Calculated properties

formula & symmetry & system & theory & remark & highest phonon wavenumber at q = 0 (without LO–TO splitting) [1/cm] \\
\hline
InZrN2 & P4/mmm, No. 123 & - & PET-OMat-S (machine-learned potential) & without LO-TO splitting & 413 \\
Hf3Zr3PtCu & R3, No. 146 & - & DFT (PBEsol) & without LO-TO splitting & 232 \\
La2NiAs & Pnma, No. 62 & - & SevenNet-0 (machine-learned potential) & without LO-TO splitting & 172 \\
C8H28F6N2O4V2 & P-1, No. 2 & P = 2 GPa & rVV10 & without LO-TO splitting & 3192 \\